According to r2SCAN+rVV10, a 6-atom W cluster on α-cristobalite SiO<sub>2</sub>(101) at 4.9 Cl nm⁻² (remark: this method missed its lab check; reactions weren't searched for, so a lower one may exist) has an energy of a form that breaks surface bonds, relative to the lowest intact form of -3.23 eV.
According to r2SCAN+rVV10, a 6-atom Ru cluster on TiN(111), with a full layer of NH in the places of the next N (remark: an idealized termination; this method missed its lab check; reactions weren't searched for, so a lower one may exist) has an energy of a form that breaks surface bonds, relative to the lowest intact form of -1.42 eV.
At the r2SCAN+rVV10 level, Mo cluster with 4 atoms on Al(111) (remark: this method missed its lab check; reactions weren't searched for, so a lower one may exist) shows an energy of a form that breaks surface bonds, relative to the lowest intact form of -3.39 eV.
According to r2SCAN+rVV10, a 6-atom Pt cluster on Ru(0001), with a quarter layer of O in hcp hollows (2×2) (remark: the slab's magnetism may be an artefact; this method missed its lab check; reactions weren't searched for, so a lower one may exist) has an energy of a form that breaks surface bonds, relative to the lowest intact form of -0.59 eV.
According to r2SCAN+rVV10, a 4-atom Co cluster adsorbed on Si(111) whose top Si atoms each carry one CH<sub>3</sub> (remark: this method missed its lab check; reactions weren't searched for, so a lower one may exist) has an energy of a form that breaks surface bonds, relative to the lowest intact form of -1.22 eV.